DFT results

We ran r2SCAN+U on carbon at an interstitial site in CaFeO2 (P-42_1m, #113) (remark: with one O atom pushed out of its site) and found that its binding energy of one added C atom is -4.55 eV and its volume that one added C atom takes up is 13.6 Å³. When carbon at an interstitial site in ordered Hf1.5Zr0.5N (C2/m, #12) is calculated with r2SCAN, the binding energy of one added C atom is 1.84 eV, the volume that one added C atom takes up is 1.4 Å³ and the change of the cell's net moment with one C atom added is 0.00 μB. When carbon at an interstitial site in beta-silicon nitride is calculated with r2SCAN (remark: with the framework broken), the binding energy of one added C atom is -6.35 eV. When interstitial C in Co7Ni3 (Amm2) is calculated with r2SCAN, the binding energy of one added C atom is -1.27 eV, the volume that one added C atom takes up is 5.6 Å³ and the change of the cell's net moment with one C atom added is -2.05 μB. When carbon at an interstitial site in Ta4BTe8 (Pbam, #55) is calculated with r2SCAN+rVV10 (remark: with the framework broken), the binding energy of one added C atom is -1.37 eV. When carbon at an interstitial site in Zr6P2O (C2/m, #12) is calculated with LDA, the binding energy of one added C atom is 2.16 eV, the volume that one added C atom takes up is 4.2 Å³ and the change of the cell's net moment with one C atom added is 0.00 μB. We ran r2SCAN on carbon at an interstitial site in cubic titanium trialuminide and found that its binding energy of one added C atom is -1.04 eV, its volume that one added C atom takes up is 7.3 Å³ and its change of the cell's net moment with one C atom added is 0.00 μB. When carbon at an interstitial site in InZr4N3 (P6_3/mmc, #194) is calculated with r2SCAN, the binding energy of one added C atom is -2.36 eV, the volume that one added C atom takes up is 6.1 Å³ and the change of the cell's net moment with one C atom added is 0.00 μB. We ran r2SCAN on interstitial C in La5RhGa2 (Pbam) and found that its binding energy of one added C atom is -0.09 eV, its volume that one added C atom takes up is 2.4 Å³ and its change of the cell's net moment with one C atom added is 0.00 μB. When carbon at an interstitial site in Co3Ni2 (R-3m, #166) is calculated with r2SCAN, the binding energy of one added C atom is -1.03 eV, the volume that one added C atom takes up is 7.7 Å³ and the change of the cell's net moment with one C atom added is -1.85 μB. When interstitial C in Ti2GeSi3 (Pmmn) is calculated with r2SCAN, the binding energy of one added C atom is -2.22 eV, the volume that one added C atom takes up is 11.8 Å³ and the change of the cell's net moment with one C atom added is 0.00 μB. When interstitial C in Ti8GaC4 (I4/m) is calculated with PBEsol, the binding energy of one added C atom is 0.99 eV, the volume that one added C atom takes up is 3.0 Å³ and the change of the cell's net moment with one C atom added is 0.00 μB.